Computed values

| compound | system | method | remark | result |
|---|---|---|---|---|
| Ga dangling bond (backed by two As and one O) with Si in place of the Ga near the interface of Al2O3 on cation-terminated In0.5Ga0.5As(001) | 0.3 Å into the In0.5Ga0.5As from interface 2, the lower cation-terminated (001) face of In0.5Ga0.5As against Al2O3 | TASK | one site in one model; the same calculation in HSE06 missed its lab check | defect transition level (+2/+1) above E_V of In₀.₅Ga₀.₅As 0.14 eV; defect transition level (+1/0) above E_V of In₀.₅Ga₀.₅As 0.66 eV |
| In vacancy near the heterointerface of In₀.₅Ga₀.₅As grown pseudomorphically on InP(001) | 8.1 Å into the In0.5Ga0.5As from interface 1, at a site bonded to 4 As | HSE06 | one site in one model; one charge is only metastable; this method missed its lab check | defect transition level (-2/-3) above E_V of In₀.₅Ga₀.₅As 0.58 eV; depth of the (-2/-3) level below the In₀.₅Ga₀.₅As conduction band minimum -0.07 eV; defect transition level (-2/-3) above E_V of InP 1.05 eV; depth of the (-2/-3) level below the InP conduction band minimum 0.27 eV |